When V_Al-H_i in θ-Al2O3 (C2/m) (in its lowest form at each charge) is calculated with DD-r2SCAN (remark: not checked against measurements), the trace of the relaxation volume tensor for q = -2, E_F at the VBM is -2.0 Å^3, the relaxation volume at charge -2, Fermi level at the bottom of the conduction band is -16.5 Å^3, the strain derivative of the defect formation energy, dE_f/dε, for biaxial tension in the (001) plane, q = -2, E_F at the VBM is 234 meV/% and the dE_f/dε (uniaxial stress ∥ [100], tensile ε > 0, q = -2, E_F = E_VBM) is -35 meV/%.

When an O atom (bonded to 3 Ga at 1.87 to 1.94 Å) in amorphous In-Ga oxide (In:Ga = 1:1) (defect-free, quenched sample 4) is calculated with r2SCAN with semicore states (remark: such values missed their lab check; a learned potential made the glass), the ¹⁷O quadrupole coupling C_Q (eQV_zz/h) is 5.88 MHz.